r2SCAN predicts that Cu3Ti2Ta2O12 (space group C2/m) has a volume of 10.8 Å³ per atom.

r2SCAN gives La4In3Ga (space group Pmm2) a volume of 32.0 Å³ per atom.

r²SCAN+rVV10 predicts that K4AgBr6 (space group P4/mnc) has a volume of 30.1 Å³ per atom.

r2SCAN predicts that Zr3Ir2Si3 (space group Cmcm) has a volume of 16.6 Å³ per atom.